First-principles data

At the SevenNet-l3i5 (machine-learned potential) level, CuIn2 (Fm-3m, no. 225) shows a lowest Γ-point phonon frequency excluding acoustic modes (imaginary reported as negative) of 90.95 1/cm.